Computed values

- 6-layer WS2 film with stacking AbA BcB AbA CaC BcB CaC, lettered from the bottom, stacking order: bottom → top, anions: uppercase: rev-vdW-DF2 with spin-orbit coupling (remark: not checked against measurements) share of the valence band maximum on layer 6 from the bottom 0.00 %, conduction band minimum relative to the vacuum above (at 0.53 of the way from Γ to K) -4.404 eV, share of the conduction band minimum on layer 1 from the bottom 1 %, share of the conduction band minimum on layer 2 from the bottom 3 %, share of the conduction band minimum on layer 3 from the bottom 10 %, share of the conduction band minimum on layer 4 from the bottom 28 %